gas-phase ion-pair formation e⁻ + Hf(NMe2)3(O2CH) → Hf(NMe2)3⁺ + O2CH⁻ + e⁻ by r2SCAN-D4//ωB97X-D3(BJ) (remark: not checked against measurements) → thermochemical threshold energy at 0 K 7.64 eV
α-cristobalite SiO₂(101) with 4.9 F per square nanometre, onto which 1.2 HF per square nanometre were added, recoil ejection of H2O from the surface, kick along the outward normal to the group H2O as a whole, which has no covalent bonds to the surface and whose O lies 0.46 Å below the highest atom, 1.63 nm² cell at 0 K by HSE06 on r2SCAN geometries (remark: not checked against measurements) → frozen-atom removal energy (to take neutral H2O far away with every atom frozen) 0.15 eV
amorphous indium zinc oxide with an atomic In:Zn ratio of 1:1, O atom (bonded to 2 In and 2 Zn; 3.60 Å from the defect) at an O vacancy (charge 0; the missing O was bonded to 1 In and 2 Zn; nearest metals Zn at 1.7 Å, In at 1.8 Å, Zn at 2.3 Å, Zn at 3.4 Å and Zn at 3.5 Å) by DFT (r2SCAN) (remark: such values missed their lab check; a learned potential made the glass; the structure isn't a minimum in HSE06) → quadrupole coupling C_Q of ¹⁷O -1.71 MHz, field-gradient asymmetry η 0.17
In-Ga-Zn oxide (amorphous, 1:3:2 metal atomic ratio), O atom (neighbours Ga at 1.87 Å (which has 4 O), Zn at 2.13 Å (5 O), Ga at 2.19 Å (5 O), In at 2.26 Å (6 O); 2.6 Å from the defect) at an O vacancy (charge +2; the missing O was bonded to 1 In and 2 Ga; nearest metals In at 2.2 Å, Ga at 2.4 Å, Ga at 2.8 Å, Ga at 2.9 Å and Zn at 3.0 Å) by DFT (r2SCAN) (remark: such values missed their lab check; a learned potential made the glass) → quadrupole coupling C_Q of ¹⁷O -3.74 MHz, field-gradient asymmetry η 0.31